Simulation summary

- gaseous CrO2(NEtMe)2, name: bis(ethylmethylamido)dioxochromium: binary-encounter-Bethe (BEB) theory on G0W0 levels//ωB97X-D3(BJ) (remark: not checked against measurements) total electron ionization cross section at 70 eV 29.0 Å², total electron ionization cross section at 100 eV 28.8 Å², total electron ionization cross section at 200 eV 23.6 Å², total electron ionization cross section at 500 eV 14.2 Å², total electron ionization cross section at 1000 eV 8.68 Å²
- gaseous CuH(dmap), name: (1-dimethylamino-2-propoxo)hydridocopper: binary-encounter-Bethe (BEB) theory on G0W0 levels//ωB97X-D3(BJ) (remark: not checked against measurements) total electron ionization cross section at 70 eV 20.8 Å², total electron ionization cross section at 100 eV 21.0 Å², total electron ionization cross section at 200 eV 17.9 Å², total electron ionization cross section at 500 eV 11.3 Å², total electron ionization cross section at 1000 eV 7.09 Å²
- gaseous Te(SiMe3)F, name: fluoro(trimethylsilyl)tellurium: binary-encounter-Bethe (BEB) theory on G0W0 levels//ωB97X-D3(BJ) (remark: not checked against measurements) total electron ionization cross section at 70 eV 19.1 Å², total electron ionization cross section at 100 eV 18.3 Å², total electron ionization cross section at 200 eV 14.2 Å², total electron ionization cross section at 500 eV 8.22 Å², total electron ionization cross section at 1000 eV 4.95 Å²
- gaseous GeEt4, name: tetraethylgermane: binary-encounter-Bethe (BEB) theory on G0W0 levels//ωB97X-D3(BJ) (remark: not checked against measurements) total electron ionization cross section at 70 eV 28.7 Å², total electron ionization cross section at 100 eV 27.5 Å², total electron ionization cross section at 200 eV 21.3 Å², total electron ionization cross section at 500 eV 12.2 Å², total electron ionization cross section at 1000 eV 7.33 Å²
- gaseous WH2Cl2, name: dichlorodihydridotungsten: binary-encounter-Bethe (BEB) theory on G0W0 levels//ωB97X-D3(BJ) (remark: not checked against measurements) total electron ionization cross section at 70 eV 13.1 Å², total electron ionization cross section at 100 eV 12.5 Å², total electron ionization cross section at 200 eV 9.66 Å², total electron ionization cross section at 500 eV 5.55 Å², total electron ionization cross section at 1000 eV 3.33 Å²
- gaseous TiCl2(NEtMe), name: dichloro(ethylmethylamido)titanium: binary-encounter-Bethe (BEB) theory on G0W0 levels//ωB97X-D3(BJ) (remark: not checked against measurements) total electron ionization cross section at 70 eV 21.7 Å², total electron ionization cross section at 100 eV 21.0 Å², total electron ionization cross section at 200 eV 16.6 Å², total electron ionization cross section at 500 eV 9.70 Å², total electron ionization cross section at 1000 eV 5.87 Å²
- gaseous TeBr, name: tellurium monobromide: binary-encounter-Bethe (BEB) theory on G0W0 levels//ωB97X-D3(BJ) (remark: not checked against measurements) total electron ionization cross section at 70 eV 9.85 Å², total electron ionization cross section at 100 eV 8.94 Å², total electron ionization cross section at 200 eV 6.42 Å², total electron ionization cross section at 500 eV 3.49 Å², total electron ionization cross section at 1000 eV 2.05 Å²
- gaseous TiBr3, name: titanium tribromide: binary-encounter-Bethe (BEB) theory on G0W0 levels//ωB97X-D3(BJ) (remark: not checked against measurements) total electron ionization cross section at 70 eV 16.0 Å², total electron ionization cross section at 100 eV 15.1 Å², total electron ionization cross section at 200 eV 11.4 Å², total electron ionization cross section at 500 eV 6.51 Å², total electron ionization cross section at 1000 eV 3.90 Å²
- gaseous RuBr, name: ruthenium monobromide: binary-encounter-Bethe (BEB) theory on G0W0 levels//ωB97X-D3(BJ) (remark: not checked against measurements) total electron ionization cross section at 70 eV 11.9 Å², total electron ionization cross section at 100 eV 11.3 Å², total electron ionization cross section at 200 eV 8.71 Å², total electron ionization cross section at 500 eV 5.04 Å², total electron ionization cross section at 1000 eV 3.04 Å²
- gaseous GeH2(iPr), name: dihydrido(isopropyl)germanium: binary-encounter-Bethe (BEB) theory on G0W0 levels//ωB97X-D3(BJ) (remark: not checked against measurements) total electron ionization cross section at 70 eV 13.7 Å², total electron ionization cross section at 100 eV 12.9 Å², total electron ionization cross section at 200 eV 9.85 Å², total electron ionization cross section at 500 eV 5.59 Å², total electron ionization cross section at 1000 eV 3.34 Å²
- gaseous FeBr(CO)4, name: bromotetracarbonyliron: binary-encounter-Bethe (BEB) theory on G0W0 levels//ωB97X-D3(BJ) (remark: not checked against measurements) total electron ionization cross section at 70 eV 18.9 Å², total electron ionization cross section at 100 eV 19.3 Å², total electron ionization cross section at 200 eV 16.6 Å², total electron ionization cross section at 500 eV 10.5 Å², total electron ionization cross section at 1000 eV 6.54 Å²
- gaseous V(tBu)Cl3, name: (tert-butyl)trichlorovanadium: binary-encounter-Bethe (BEB) theory on G0W0 levels//ωB97X-D3(BJ) (remark: not checked against measurements) total electron ionization cross section at 70 eV 25.3 Å², total electron ionization cross section at 100 eV 24.6 Å², total electron ionization cross section at 200 eV 19.4 Å², total electron ionization cross section at 500 eV 11.3 Å², total electron ionization cross section at 1000 eV 6.84 Å²
- gaseous TaCl4(dmp), name: tetrachloro(3-dimethylaminopropyl)tantalum: binary-encounter-Bethe (BEB) theory on G0W0 levels//ωB97X-D3(BJ) (remark: not checked against measurements) total electron ionization cross section at 70 eV 35.4 Å², total electron ionization cross section at 100 eV 34.1 Å², total electron ionization cross section at 200 eV 26.5 Å², total electron ionization cross section at 500 eV 15.3 Å², total electron ionization cross section at 1000 eV 9.23 Å²
- gaseous P4, name: tetraphosphorus: binary-encounter-Bethe (BEB) theory on G0W0 levels//ωB97X-D3(BJ) (remark: not checked against measurements) total electron ionization cross section at 70 eV 15.1 Å², total electron ionization cross section at 100 eV 13.7 Å², total electron ionization cross section at 200 eV 9.87 Å², total electron ionization cross section at 500 eV 5.37 Å², total electron ionization cross section at 1000 eV 3.15 Å²
- gaseous Si(SiH3)3, name: tris(silyl)silicon: binary-encounter-Bethe (BEB) theory on G0W0 levels//ωB97X-D3(BJ) (remark: not checked against measurements) total electron ionization cross section at 70 eV 18.1 Å², total electron ionization cross section at 100 eV 16.5 Å², total electron ionization cross section at 200 eV 11.9 Å², total electron ionization cross section at 500 eV 6.48 Å², total electron ionization cross section at 1000 eV 3.81 Å²
- gaseous BMe2(OPh), name: dimethyl(phenoxy)borane: binary-encounter-Bethe (BEB) theory on Hartree-Fock orbitals with an ωB97M-V threshold (remark: not checked against measurements) total electron ionization cross section at 70 eV 20.7 Å², total electron ionization cross section at 100 eV 20.4 Å², total electron ionization cross section at 200 eV 16.3 Å², total electron ionization cross section at 500 eV 9.65 Å², total electron ionization cross section at 1000 eV 5.87 Å²
- gaseous SnCl2(NMe2), name: dichloro(dimethylamido)tin: binary-encounter-Bethe (BEB) theory on G0W0 levels//ωB97X-D3(BJ) (remark: not checked against measurements) total electron ionization cross section at 70 eV 19.8 Å², total electron ionization cross section at 100 eV 18.8 Å², total electron ionization cross section at 200 eV 14.4 Å², total electron ionization cross section at 500 eV 8.17 Å², total electron ionization cross section at 1000 eV 4.89 Å²
- gaseous SOBr, name: bromooxosulfur: binary-encounter-Bethe (BEB) theory on G0W0 levels//ωB97X-D3(BJ) (remark: not checked against measurements) total electron ionization cross section at 70 eV 8.75 Å², total electron ionization cross section at 100 eV 8.47 Å², total electron ionization cross section at 200 eV 6.66 Å², total electron ionization cross section at 500 eV 3.88 Å², total electron ionization cross section at 1000 eV 2.34 Å²
- gaseous ZnEt(nBu), name: butyl(ethyl)zinc: binary-encounter-Bethe (BEB) theory on G0W0 levels//ωB97X-D3(BJ) (remark: not checked against measurements) total electron ionization cross section at 70 eV 21.1 Å², total electron ionization cross section at 100 eV 20.7 Å², total electron ionization cross section at 200 eV 16.8 Å², total electron ionization cross section at 500 eV 10.2 Å², total electron ionization cross section at 1000 eV 6.31 Å²
- gaseous Ga(NCO)2, name: bis(isocyanato)gallium: binary-encounter-Bethe (BEB) theory on G0W0 levels//ωB97X-D3(BJ) (remark: not checked against measurements) total electron ionization cross section at 70 eV 11.9 Å², total electron ionization cross section at 100 eV 12.1 Å², total electron ionization cross section at 200 eV 10.4 Å², total electron ionization cross section at 500 eV 6.62 Å², total electron ionization cross section at 1000 eV 4.19 Å²
- gaseous NbCl5(SMe2), name: pentachloro(dimethyl sulfide)niobium: binary-encounter-Bethe (BEB) theory on Hartree-Fock orbitals with an ωB97M-V threshold (remark: not checked against measurements) total electron ionization cross section at 70 eV 27.5 Å², total electron ionization cross section at 100 eV 26.6 Å², total electron ionization cross section at 200 eV 20.8 Å², total electron ionization cross section at 500 eV 12.0 Å², total electron ionization cross section at 1000 eV 7.24 Å²
- gaseous SiF2(OMe), name: difluoro(methoxo)silicon: binary-encounter-Bethe (BEB) theory on G0W0 levels//ωB97X-D3(BJ) (remark: not checked against measurements) total electron ionization cross section at 70 eV 8.96 Å², total electron ionization cross section at 100 eV 9.22 Å², total electron ionization cross section at 200 eV 7.95 Å², total electron ionization cross section at 500 eV 5.00 Å², total electron ionization cross section at 1000 eV 3.11 Å²
- gaseous W(CO)5(N2), name: pentacarbonyl(dinitrogen)tungsten: binary-encounter-Bethe (BEB) theory on G0W0 levels//ωB97X-D3(BJ) (remark: not checked against measurements) total electron ionization cross section at 70 eV 23.7 Å², total electron ionization cross section at 100 eV 23.8 Å², total electron ionization cross section at 200 eV 20.0 Å², total electron ionization cross section at 500 eV 12.3 Å², total electron ionization cross section at 1000 eV 7.59 Å²
- gaseous MoBr(CO)3, name: bromotricarbonylmolybdenum: binary-encounter-Bethe (BEB) theory on G0W0 levels//ωB97X-D3(BJ) (remark: not checked against measurements) total electron ionization cross section at 70 eV 18.5 Å², total electron ionization cross section at 100 eV 18.2 Å², total electron ionization cross section at 200 eV 14.8 Å², total electron ionization cross section at 500 eV 8.88 Å², total electron ionization cross section at 1000 eV 5.44 Å²
- gaseous NbF2Cl, name: chlorodifluoroniobium: binary-encounter-Bethe (BEB) theory on G0W0 levels//ωB97X-D3(BJ) (remark: not checked against measurements) total electron ionization cross section at 70 eV 10.3 Å², total electron ionization cross section at 100 eV 10.3 Å², total electron ionization cross section at 200 eV 8.62 Å², total electron ionization cross section at 500 eV 5.30 Å², total electron ionization cross section at 1000 eV 3.28 Å²
- gaseous ZrCpF3, name: (cyclopentadienyl)trifluorozirconium: binary-encounter-Bethe (BEB) theory on G0W0 levels//ωB97X-D3(BJ) (remark: not checked against measurements) total electron ionization cross section at 70 eV 17.8 Å², total electron ionization cross section at 100 eV 18.1 Å², total electron ionization cross section at 200 eV 15.3 Å², total electron ionization cross section at 500 eV 9.47 Å², total electron ionization cross section at 1000 eV 5.87 Å²
- gaseous SnCl3(StBu), name: (tert-butanethiolato)trichlorotin: binary-encounter-Bethe (BEB) theory on G0W0 levels//ωB97X-D3(BJ) (remark: not checked against measurements) total electron ionization cross section at 70 eV 28.7 Å², total electron ionization cross section at 100 eV 27.3 Å², total electron ionization cross section at 200 eV 21.0 Å², total electron ionization cross section at 500 eV 12.0 Å², total electron ionization cross section at 1000 eV 7.16 Å²
- gaseous CrI2, name: chromium diiodide: binary-encounter-Bethe (BEB) theory on G0W0 levels//ωB97X-D3(BJ) (remark: not checked against measurements) total electron ionization cross section at 70 eV 14.5 Å², total electron ionization cross section at 100 eV 13.5 Å², total electron ionization cross section at 200 eV 10.2 Å², total electron ionization cross section at 500 eV 5.87 Å², total electron ionization cross section at 1000 eV 3.53 Å²
- gaseous GaH2Et, name: ethyldihydridogallium: binary-encounter-Bethe (BEB) theory on G0W0 levels//ωB97X-D3(BJ) (remark: not checked against measurements) total electron ionization cross section at 70 eV 10.2 Å², total electron ionization cross section at 100 eV 9.85 Å², total electron ionization cross section at 200 eV 7.90 Å², total electron ionization cross section at 500 eV 4.82 Å², total electron ionization cross section at 1000 eV 3.01 Å²